First-principles data

When the cell's unreacted Si-H bonds (8, held in place) around the step SiH2Cl* → SiH* + HCl(g) (at two bonded surface atoms (Si-SiH2Cl and Si-H)) on otherwise H-saturated Si(110) surface (cell area 1.3 nm²) is calculated with PBEsol Born charges (remark: not checked against measurements; the product may have lower forms; rough, from few k-points), the total IR intensity of their stretching modes after the reaction step (electric field normal to the surface) is 44 km/mol.